## HF-mediated Si–N bond cleavage in the Si(NH₂)₂(OH)-NHSiH₃ cluster model of SiN_x in water, explicit solvation by 6 further H2O, 1 mol dm⁻³ etchant, by an associative mechanism
ωB97M-V/C-PCM//B3LYP-D4 results
remark: this method missed its lab check
Gibbs free energy of TS7 relative to separated reactants (Si–N cleavage, 25 °C): -11.3 kJ mol⁻¹
G_rel of the product complex (25 °C, reference: infinitely separated reactants): -63.2 kJ mol⁻¹